At the r2SCAN+rVV10 level, NH2 adsorbed on bare TiC(100) (coverage 0.82 per nm², intact) shows a d_min(N_ads-Ti_surf) of 2.16 Å, a d_min(N_ads-C_surf) of 1.49 Å and a largest change in N-H bond length on adsorption of -0.007 Å.
According to HSE06, Ge-site Pt (Pt_Ge) in argutite (GeO2) (charge +1, spin 1/2, about D2h symmetry, nucleus: Ge with 6 O at 1.85 to 1.92 Å, 2.94 Å from the atom with the most spin, mean of 2 alike) (remark: the isotropic part lacks core polarization) has an isotropic hyperfine coupling A_iso of the ⁷³Ge nucleus of 1.98 MHz and a uniaxial part (A∥ − A_iso)/2 of the Ge-73 hyperfine tensor of -0.04 MHz.
According to PBE0-D3(BJ) on r2SCAN+rVV10 geometries, one triplet O2 molecule in SnO2 with an amorphous structure (remark: not checked against measurements; a learned potential made the glass; the search can miss sites where the gas takes an electron or reacts; in some cells the gas is partly an ion, which semilocal DFT favours, or some of the gas's spin passes to the glass, or a lower path may be missing, or what the saddle joins is unconfirmed, or the barrier is only a lower bound for its path, or the top is approximate, as no saddle converged, or one of the path's saddles is unconfirmed, so the barrier may be too low) has a median permeation activation energy EP (5 cells, maximum along the most favorable pathway through the glass, measured from the free gas) of 4.29 eV and an energy barrier for diffusion along the easiest path through the glass (highest point minus lowest-energy site, median of 5 supercells) of 3.04 eV.
According to r2SCAN, interstitial H in amorphous In-Al-Zn oxide (In:Al:Zn = 3:1:2) (154-atom sample no. 5) (remark: a learned potential made the glass; not checked against measurements; the RPA puts such levels lower in energy) has a charge transition level ε(+1/-1) below the CBM using the lowest-energy site of each charge state (-1 state restricted to the hydride) of -1.09 eV.
At the ωB97M-V//ωB97X-D3(BJ) level, gaseous Ti(SiMe3)(OMe)3 (name: trimethoxo(trimethylsilyl)titanium) (remark: not checked against measurements) shows an ionisation energy (vertical) of 7.65 eV, a first adiabatic ionization energy (cation relaxes to a rearranged structure) of 5.22 eV, an electron affinity (adiabatic) of 0.73 eV and a vertical detachment energy (VDE) of the anion of 1.61 eV.
According to PBEsol, polar orthorhombic (Pca21) HfO2 with Nd on 6.25% of the cation sites and compensating vacancies on 1.56% of the O sites ((111) film at 0% biaxial strain, one quasi-random Hf30Nd2O63 cell, uniform polarization reversal with the polar and spacer layers swapping roles) (remark: the same calculation in r2SCAN+rVV10 missed its lab check; real films switch at far lower fields) has an intrinsic switching field from the maximum slope of the energy path, forward of 13.3 MV/cm and a theoretical intrinsic coercivity from the steepest slope of the polarization-reversal path, backward of 8.1 MV/cm.
According to PBEsol on HSE06 geometries, O-site S adjacent to Hf-site Sr (S_O–Sr_Hf) in monoclinic HfO2 (charge +1, spin 1/2, on the O site with 3 Hf at a mean 2.08 Å, about C1 symmetry, nucleus: Sr with 6 O at 2.25 to 2.51 Å and 1 S at 2.74 Å, part of the defect, 2.74 Å from the atom with the most spin) (remark: this charge is never the stable one; the isotropic part lacks core polarization) has an isotropic ⁸⁷Sr hyperfine coupling constant of -0.47 MHz and a b(⁸⁷Sr) (hyperfine convention A∥ = a + 2b) of -2.10 MHz.
At the r2SCAN level, Ga-site Ce (Ce_Ga) in corundum-type Ga2O3 (remark: this charge state isn't settled) shows a minimum Ce–O interatomic distance in charge state 0 of 2.15 Å and a distance of the Ce atom from the lattice site, charge 0 of 0.38 Å.
At the HSE06 on r2SCAN geometries level, an O atom (bonded to 1 In, 1 Ga and 1 Zn; 3.46 Å from the defect) at an O vacancy (charge 0; the missing O was bonded to 1 In, 1 Ga and 1 Zn; nearest metals Zn at 1.5 Å, In at 1.6 Å, Ga at 2.6 Å, Ga at 3.3 Å and In at 3.7 Å) in InGaZnO4 quenched into the amorphous state at 3 K ps⁻¹ (remark: such values missed their lab check; a learned potential made the glass) shows a ¹⁷O quadrupolar coupling constant C_Q of 5.90 MHz.
According to r2SCAN+rVV10, initially clean monoclinic WO3(001) with 0.9 O per nm² each replaced by 2 Br (surface area of 1.08 nm² per cell) has a change in vacuum level on surface modification, aligned to the potential in the slab interior of 0.22 eV.
At the r2SCAN level, B at the coincidence boundary between Ru (0001) and hexagonal wurtzite AlN (000-1) terminated by N (solute at the most compressed of the Ru sites, 0.76 nm² of interface per solute, matching 4:3 surface unit cells, rotated 30°, AlN at 0.5% and 0.5% strain) (remark: not checked against measurements; an idealized interface, with no sites tried inside the AlN) shows a segregation energy with respect to the interstitial solute in bulk Ru (negative if bound) of 0.90 eV.
At the RPBE on r2SCAN geometries level, amorphous Ta4N with one added Au atom (largest-void insertion with ionic relaxation, mean of the per-site values) (remark: the same calculation in r2SCAN missed its lab check; a learned potential made the glass; other atoms move most in some hops; some hops don't start from their lowest state; single hops understate the barrier to diffusion) shows a minimum single-hop barrier of 2.13 eV and an E_sol at the TS of the minimum-barrier hop (vs. bulk Au) of 1.81 eV.
At the r2SCAN+rVV10 level, a gain peak (mostly the C-H stretch of CH3 bonded to N; the lower in wavenumber of 2 such) in the infrared difference spectrum (after less before, reacting groups only, field normal to the surface, 20 cm-1 line width) of the step SiMe3(NMe2) → SiMe3* + NMe2* on W(110) with a (2×1) half-layer of O in threefold hollows (in-plane cell area of 1.1 nm²) (remark: not checked against measurements; the product may have lower forms) shows an increase in infrared intensity per cell (equivalent single line of the same height) of 5.0 km/mol.
According to r2SCAN+rVV10, initially clean TiN(100) after adsorption of 2.8 I atoms per nm² (surface area of 0.71 nm² per cell) (remark: from a provisional projection) has an average ICOHP of the I-Ti bonds for added I coordinated to 1 Ti of -3.18 eV and an average I–Ti ICOBI of added I atoms coordinated to 1 Ti of 0.74.
According to DD-PBE0 on HSE06 geometries, a Ru interstitial (Ru_i) in sapphire (Al2O3) (charge +1, spin 1/2, about Ci symmetry, nucleus: O with 4 Al at 1.86 to 2.06 Å and 1 Ru at 2.23 Å, 2.23 Å from the atom with the most spin, mean of 2 alike) (remark: the sign means little, as η is near 1) has a CQ(¹⁷O) of 1.50 MHz.
At the r2SCAN with half a core hole level, an O atom (neighbours Ga at 1.81 Å (which has 4 O), Ga at 1.85 Å (4 O), Ga at 1.97 Å (5 O)) in In-Ga-O in the amorphous phase (In:Ga at. ratio 1:5) (pristine, quenched model 1, 1 eV broadening, energies calibrated against the measured ZnO peak) (remark: such values missed their lab check; a learned potential made the glass) shows a rising-edge energy at 0.25 Mb in the O K-edge absorption spectrum of 533.41 eV, a centre of gravity of the oxygen K-edge X-ray absorption spectrum over 528–548 eV of 539.30 eV, a X-ray absorption peak energy Ep (O K edge, 1st of 2 peaks) of 537.0 eV and an O K-edge absorption peak energy (2nd of 2 peaks) of 544.8 eV.
According to r2SCAN, an isolated [0001] wire in vacuum, 0.62 nm in diameter, of Pt2Al3 [P-3m1, trigonal] (10 atoms per unit cell, composition Al6Pt4) (remark: this method missed its lab check on elements' work functions; counted from a Fermi level inside its gap) has a work function Φ of 4.39 eV.
According to HISS, C on Si's site near the interface of SiO2 on the polar faces of 4H-SiC (model 3) (1.6 Å into the 4H-SiC from interface 2, the C face, (000-1), of 4H-SiC against SiO2, at a site bonded to 4 C) (remark: one site in one model; one charge is only metastable; the same calculation in HSE06 missed its lab check) has a trap energy ET − EV for the 0/-1 transition, with EV of 4H-SiC of 4.24 eV.
According to rev-vdW-DF2//r2SCAN+rVV10, the etch step (*O)3SiF + HF(g) + HF(g) → (*O)2SiF2 + *OH + HF(g) (HF breaking the Si-O back bond, with a second HF as the proton's relay) on α-cristobalite SiO2(101) with 4.9 single silanols per nm² (1.63 nm² cell) (remark: not checked against measurements) has a co-adsorption energy of both molecules before reaction (negative if bound) of -1.22 eV, a net reaction energy including product desorption, relative to the separated reactants of 0.24 eV, a ΔE (separated reactants → separated products, best site) of -0.36 eV and a reaction energy from the separated reactants to the adsorbed products, before desorption of -0.11 eV.
According to RPBE//r2SCAN+rVV10, the reaction I* + H* → HI(g) (recombinative desorption) at facing atoms of two dimer rows (Si-I and Ge-H) on otherwise clean Si(001)-2×1 (2.36 nm² cell) (remark: not checked against measurements; a state with two lone dangling bonds may have a lower, spin-polarized form) has an energy of reaction to the separated products of 1.47 eV.
At the HSE06 level, B on a lattice site adjacent to a native Si interstitial (B_Si–Si_i) in Si-I (spin state with total moment 0 μB for defect charge +1 and 1 μB for defect charge 0) (remark: one charge is never the lowest (negative U)) shows an offset ΔQ of the potential energy curve minima for charge states +1 and 0 of 4.79 amu^½ Å and a largest shift in atomic position between the relaxed +1 and 0 charge states of 0.57 Å.
According to HSE06 on r2SCAN geometries, a Zn atom (with a share of the trapped electrons; neighbours O at 1.95, 2.15 and 2.17 Å; nearest metal Zn at 2.40 Å; 1.77 Å from the defect) at an O vacancy holding one H (charge -1; as H on metal; the missing O was bonded to 4 Zn; nearest metals Zn at 1.6 Å, Zn at 1.8 Å, Zn at 1.8 Å, Zn at 2.3 Å and Zn at 3.1 Å) in a-InGaZnO (In:Ga:Zn = 1:3:6) (remark: such values missed their lab check; a learned potential made the glass; metals trap two of the electrons, and in HSE06 such forms are almost never as stable as charge +1) has a C_Q(⁶⁷Zn) of -22.3 MHz and an asymmetry parameter of the nuclear quadrupole interaction of 0.72.
According to r2SCAN+rVV10 with HSE06 band edges, Mo-site B (B_Mo) in 2H-MoTe2 [P63/mmc, hexagonal] (remark: such peaks were too low in GaN; this method missed its lab check on levels) has a vertical emission energy for radiative hole capture by the -1 state of 0.53 eV.
At the HSE06 level, O-site Cl adjacent to Zr-site Hf (Cl_O–Hf_Zr) in monoclinic ZrO2 [P21/c, monoclinic] (charge 0, spin 1/2, on the O site with 3 Zr at a mean 2.09 Å, about C1 symmetry, nucleus: Zr with 6 O at 2.10 to 2.27 Å and 1 Cl at 2.44 Å, with the most spin) (remark: hardly checked against measurements for such a metal; the orbital term is left out, and may be large; the isotropic part lacks core polarization) shows a b(⁹¹Zr) (axial hf coupling, A∥ = a + 2b) of -10.6 MHz.